Calculations on the gas-phase ion-pair formation e⁻ + MoF3(NH2) → MoF2(NH2)⁺ + F⁻ + e⁻ with r2SCAN-D4//ωB97X-D3(BJ) (remark: not checked against measurements) yield a thermochemical threshold E_th(0 K) of 9.67 eV.

Calculations on the gas-phase reaction Al(CH3CH(CH2)CH3)Cl2 → Al(CH3)Cl2 + CH3CHCH2 with transition-state theory on ωB97M-V//PBE0-D3(BJ) with Lindemann falloff (remark: this method missed its lab check on main-group rates) yield a log10(k_uni/s⁻¹) at 300 °C, 100 Pa N₂ buffer gas of -1.1.

Calculations on the reaction Si-N + HF → Si-F + H-N of one molecule with one Si-N bond in a-SiBCN containing 8 at.% H (Si₂₈B₂₄N₅₄C₈H₁₀ cell) (at one 1.67 Å bond picked as typical, with the attacked Si bonded to 3 N and 1 C, and the leaving N to 3 Si at angles of 124° and 140° to the bond) with r2SCAN on r2SCAN+rVV10 geometries (remark: the same calculation in r2SCAN+rVV10 missed its lab check on reaction energies; the glass is a bond-switching model; other bonds change too; this glass's gap and easiest reactions may be those of defects; the molecule falls apart with no barrier; the attacked bond doesn't fully break) yield a reaction energy ΔE referenced to the isolated molecule and the bare glass, negative if favorable of 0.35 eV.

Calculations on an extra Al atom in amorphous SnO2 (Fermi level at mid-gap) with DD-PBE0 on r2SCAN geometries (remark: not checked against measurements; a learned potential made the glass) yield a most stable charge state of 3 e.

With CCSD(T)//ωB97X-D3(BJ), we obtain for the unimolecular decomposition of TaCl₃Br(g) to TaCl₂Br(g) and Cl(g) (remark: not checked against measurements; a ground state's spin is unsure) a bond strength (BDE, 0 K) of 4.40 eV.

With r2SCAN-D4/SMD//B3LYP-D4 with no outer waters, we obtain for the aqueous conversion of [Fe(C6H6O7)(H2O)4]⁺ (octahedral, sextet, ligand bound by 1 alcohol O and 1 carboxyl O, protonated at carboxyl O ×2) to [Fe(C6H7O7)(OH)(H2O)4]⁺ (octahedral, sextet, ligand bound by 1 carboxyl O, protonated at alcohol O and carboxyl O ×2) (balanced by liquid water; ligand, in any protonation state: citrate) (remark: not checked against measurements) a standard free energy change ΔG° at 25 °C of 22.8 kJ/mol.

Calculations on gaseous CoCl2(PH3) (name: dichloro(phosphine)cobalt) with B2GP-PLYP-D3(BJ)//ωB97X-D3(BJ) (remark: the doublet is spin-contaminated, so the true gap may differ much) yield a doublet-state electronic energy with respect to the quartet state of 0.78 eV.

Calculations on the aqueous oxidation of the Si-As bond of Si(OH)3-AsH2 (a cluster model of arsenic-doped silicon) by HO2⁻ (3 further explicit waters, etchant at 1 mol/L, multistep oxidation) with PBE0-D3(BJ)/SMD//B3LYP-D4 (remark: this method missed its lab check) yield a Gibbs free energy of the reactant complex relative to the separated reactants at 25 °C of -20.4 kJ/mol, a free energy of the Si–O bond-forming transition state TS1 relative to the isolated reactants at 25 °C of 22.8 kJ/mol, a G_rel of the intermediate (adduct, 25 °C, separated reactants as reference) of 7.3 kJ/mol, a TS2 free energy at 25 °C referenced to infinitely separated reactants (As-O bond making, Si-As and O-O bond breaking, H transfer) of 15.2 kJ/mol and a relative free energy of the product complex (PC) at 25 °C, with the sum of the isolated reactants set to zero of -382.0 kJ/mol.

With rev-vdW-DF2, we obtain for ZnMe2 adsorbed on bare cubic TaN(100), distorted (coverage 0.65 per nm², intact) (remark: the thin slab distorts; the surface is metastable, as it has a lower form) a shortest bond from adsorbate Zn to surface N of 2.06 Å.

Calculations on Ca on Al's site at the coherent twin boundary on (111) in Al in Fm-3m with r2SCAN (VASP) yield a net atomic charge of Ca from Bader analysis, site nearest the fault plane of 1.1 e, a closest calcium–aluminum contact at the position nearest the plane of the fault of 2.923 Å, a distance of the Ca atom from its nominal position when occupying the site nearest the fault plane of 0.00 Å, a Bader charge on Ca in the bulk-like region far from the fault of 1.1 e, a minimum Ca–Al distance far from the fault plane of 2.917 Å and a Ca off-site displacement (far from the fault plane) of 0.00 Å.

With HSE06-D3(BJ)//r2SCAN+rVV10, we obtain for the reaction OH* + CF3COOH → O2CCF3* + H2O (surface group's replacement) on hydroxylated rutile SnO₂(110) with 4.7 on-top OH and 4.7 bridging OH per square nanometre (1.29 nm² cell) (remark: not checked against measurements; sensitive to the slab's thickness) an adsorption energy before reaction, E(adsorbed) − E(separated) of -0.84 eV, a reaction energy from separated reactants to separated products of -0.15 eV, an overall reaction energy at the best site found, separated reactants to separated products of -0.41 eV, an energy of the adsorbed products relative to the separated reactants, before desorption of -0.76 eV and an energy required to desorb the gaseous product of 0.61 eV.

Calculations on a Ga atom (bonded to 4 O; 2.66 Å from the defect) at interstitial H (charge -1; as a hydroxyl; nearest metals Ga at 2.3 Å, Ga at 2.4 Å, Ga at 2.7 Å, Zn at 2.7 Å and Zn at 2.7 Å) in amorphous InGaZnO₄ with HSE06 on r2SCAN geometries (remark: such values missed their lab check; a learned potential made the glass; the structure isn't a minimum in HSE06; it may ionize in a larger cell; metals trap two of the electrons, and in HSE06 such forms are almost never as stable as charge +1; includes a lasting rearrangement of the glass) yield a quadrupole interaction constant C_Q of the ⁷¹Ga nucleus of 18.8 MHz.

With DFT (r2SCAN), we obtain for an O atom (bonded to 2 In and 1 Ga at 1.85 to 2.13 Å) in amorphous In-Ga oxide (In:Ga = 3:1) (defect-free, quenched sample 3) (remark: such values missed their lab check; a learned potential made the glass) a ¹⁷O quadrupole coupling constant (C_Q) of 3.79 MHz and an electric field gradient asymmetry parameter of 0.58.

Calculations on the reaction aniline → C6H6N* + H* (by C-H scission) on clean (110)-oriented RuO₂ surface (1.18 nm² cell) with r2SCAN+rVV10 (remark: this method missed its lab check on barriers; r2SCAN+rVV10's magnetism here may be an artefact) yield an activation energy from the adsorbed state of 0.70 eV and an E_TS − E(separated reactants) of -1.80 eV.

Calculations on the gas-phase dissociative electron attachment e⁻ + SiH3(NsBu2) → SiH3 + NsBu2⁻ with ωB97M-V//ωB97X-D3(BJ) (remark: not checked against measurements) yield a thermochemical threshold E_th(0 K) of 2.93 eV.

Calculations on In in place of one Ni atom in the top plane of the ferromagnetic Ni(111) surface with rev-vdW-DF2 yield a vertical offset of In above the highest atoms of the clean substrate of 0.70 Å, an off-center displacement of In of 0.70 Å, a distance from the indium atom to its nearest nickel neighbor of 2.60 Å, an atoms-in-molecules (AIM) charge of indium of 0.41 e, a change in the slab's magnetic moment of -1.8 μB and a maximum relaxation distance of any host atom of 0.04 Å.